1. amorphous SiO2 surface bearing 4.1 OH groups per nm², GaCl3 adsorbed, 1.45 nm² supercell: transition-state theory on rev-vdW-DF2//r²SCAN+rVV10 (remark: not checked against measurements; one patch of a glass that a learned potential made; the slab has a lower form) Arrhenius activation energy of molecular desorption at 250 °C 1.05 eV, log10 of the first-order rate constant for molecular desorption in s⁻¹ at 150 °C 4.4, log10 of the first-order rate constant for molecular desorption in s⁻¹ at 250 °C 6.8, log10 of the first-order rate constant for molecular desorption in s⁻¹ at 350 °C 8.4, log10 of the first-order rate constant for molecular desorption in s⁻¹ at 450 °C 9.6